- WAu4 intermetallic in I4/m, No. 87, uniaxial strain ∥ [100]: +2%, transverse dimensions constant: r2SCAN density of states N(E) averaged over approximately EF ± 0.2 eV 0.929 states/eV per atom, E(ε) − E(0) 4.575 meV per atom, axial stress under uniaxial loading (tensile positive) 4.195 GPa